Calculated properties

Mg2SeS (P-4m2) by r²SCAN, of the electrons alone, at long wavelengths -> optical index n 2.002, birefringence 0.001
InS (indium(II) sulfide) (Pnnm) by r²SCAN, of the electrons alone, at long wavelengths -> optical index n 2.800, birefringence 0.466
PbScO2F (P4/mmm) by r²SCAN, of the electrons alone, at long wavelengths -> optical index n 2.407, birefringence 0.086
AlGaCaS4 (I-4) by r²SCAN, of the electrons alone, at long wavelengths -> optical index n 2.157, birefringence 0.063